Calculated properties

| Crystal | Space group | System | Method | Remark | Result | expt. |
|---|---|---|---|---|---|---|
| CaPb$_2$P$_2$ | #164 | - | r2SCAN | doubtful: the gap is so narrow that the bands may be inverted | m$_h$* (harmonic average over directions) 0.195 m_e | - |
| ZnTe | F-43m | +3% uniaxial strain along [111] | vdW-DF-C09 | - | m$_h$* (harmonic average over directions) 0.181 m_e; strain energy E$_s$ 5.802 meV/atom; uniaxial stress (tension positive) 2.179 GPa | unstrained ZnTe (zincblende, F-43m): hole mass 0.65 m_e (300 K) |
| MgZnSe$_2$ | #156 | - | PBE | - | m$_h$* (harmonic average over directions) 0.344 m_e | - |
| cubic BAs | #216 | at 12 GPa | GFN1-xTB (tight binding) | - | m$_h$* (harmonic average over directions) 0.202 m_e | - |